Computed values

rev-vdW-DF2//r2SCAN+rVV10 predicts that bis(ethylcyclopentadienyl)ruthenium adsorbed on a full inhibitor layer of acetic acid (bound by AcOH + OH* → C2H3O2* + H2O; 3.9 per nm²) on amorphous Ta₂O₅ surface bearing 4.7 OH groups per nm² (1.27 nm² periodic slab model) (remark: not checked against measurements; one patch of a glass that a learned potential made; the slab has a lower form) has an adsorption energy of the intact molecule, negative when bound of -0.71 eV.

r2SCAN+rVV10//rev-vdW-DF2 predicts that the reaction Ru(hfac)2* + O* → Ru(hfac)* + CF3C(O)2CHC(CF3)O* on Ru(0001) (hfac: hexafluoroacetylacetonate) (remark: this method puts whole depositions too far uphill) has an energy of reaction with all species adsorbed separately of 1.74 eV.

rev-vdW-DF2//r2SCAN+rVV10 gives the reaction O-H* + SiH3Me → O-SiH2Me* + H2 (SiH3Me = methylsilane) on methylated amorphous SiO₂ as a model for SiOCH, with 2.8 Si–CH₃ nm⁻² and 1.4 OH nm⁻² (1.45 nm² periodic slab model) (remark: r2SCAN+rVV10 missed its lab check on barriers; one patch of a glass that a learned potential made; the slab may have a lower form) a ΔE‡ (from the adsorbed state) of 1.63 eV and an apparent barrier (transition state vs. separated reactants) of 1.22 eV.

r²SCAN gives the (Al_Zr + V_O) complex in baddeleyite (ZrO₂) (charge state +1, at the O site coordinated by 3 Zr at 2.05–2.16 Å) a Bader charge on a single O atom at 1.8 Å from the defect centre of -1.41 e, a Bader charge on a single O atom at 2.0 Å from the defect centre of -1.41 e, a Bader charge on a single O atom at 2.2 Å from the defect centre of -1.34 e, a Bader charge on a single O atom at 2.4 Å from the defect centre of -1.44 e, a Bader charge on a single O atom at 2.5 Å from the defect centre of -1.44 e and a Bader charge on a single O atom at 3.1 Å from the defect centre of -1.45 e.

HSE gives substitutional H on an O site (H_O) in amorphous InGaZnO₄ quenched at 3 K/ps (site average, E_F at the conduction-band edge, referenced to ½O₂ and ½H₂) (remark: a learned potential made the glass; not checked against measurements; some of its traps are shallow in r2SCAN, and may ionise in a larger cell) an E_form, charge state -1 of 4.63 eV.

r2SCAN+rVV10 predicts that the reaction Hf* + SiBr4(g) → [1 Si in Hf's place]* + HfBr4(g) at a top Hf atom (originally bonded to 6 O) on clean (1̄11)-oriented slab of monoclinic HfO₂ (in-plane supercell area: 1.31 nm2) (remark: not checked against measurements) has a conversion energy ΔE_conv of 0.97 eV.

r²SCAN predicts that Sc-doped wurtzite GaN with Sc on 50% of cation sites ((0001) film, biaxial strain ε = +1%, one Ga₂₄Sc₂₄N₄₈ quasirandom cell, lowest-lying unconstrained +P to −P path found, 48 f.u.) (remark: not checked against measurements) has a transition-state energy for polarization switching, relative to the initial polar state of 55.0 meV per formula unit.

LAK + Boltzmann transport with a constant mean free path gives TlNa in Cmcm (r²SCAN geometry, cell setting with c < b < a) (remark: not checked against measurements) a transverse orbital magnetoresistance Δρ/ρ at Bλ = 100 T nm (averaged over three axes) of 4.6 %, a transverse orbital magnetoresistance Δρ/ρ at Bλ = 1000 T nm (averaged over three axes) of 88 %, a relative resistivity change from orbital motion in a longitudinal magnetic field, averaged over three axes at Bℓ = 100 T nm of 2.1 % and a relative resistivity change from orbital motion in a longitudinal magnetic field, averaged over three axes at Bℓ = 1000 T nm of 27 %.

binary-encounter-Bethe (BEB) theory on Hartree-Fock orbitals with an ωB97M-V threshold gives gaseous InCl2(OMe) (name: dichloro(methoxo)indium) (remark: not checked against measurements) a peak total electron-impact ionisation cross-section of 14.0 Å² and an electron energy E_max at peak ionization cross section of 79 eV.

r²SCAN gives Sc_Sn in rutile SnO₂ a Q_Bader(Sc), q = -1 of 2.16 e.

ωB97M-V/C-PCM//B3LYP-D4 predicts that the aqueous reaction H3PO4 + Hf(NH2)3(NHHf(NH2)3) → Hf(NH2)4 + P(O)(OH)2(OHf(NH2)3) (non-ionized species at 1 mol·L⁻¹ in pure water, solvent not modeled explicitly) (remark: checked against only a few measurements) has a free energy of reaction ΔG_r (T = 25 °C) of -105.2 kJ mol⁻¹.

PBEsol on r2SCAN+rVV10 geometries gives a free-standing (110) film of 8 cation layers cut from polar orthorhombic (Pca21) Hf0.5Zr0.5O2 (polar axis c, Hf and Zr in alternate planes, with 3 HCl taken up on each face per 37 Å² cell) (remark: not checked against measurements) a surface energy γ (mean of both faces, relative to the crystal and free HCl at 0 K) of -0.38 J/m², an energy above the monoclinic bulk (space group P21/c), with HCl referenced to the free molecule at 0 K of -54.0 meV per cation, an energy of the parent bulk crystal relative to the bulk monoclinic (P21/c) phase of 55.8 meV per cation and a [E(slab + n HCl) − E(bare slab) − n E(HCl)]/n of -1.511 eV.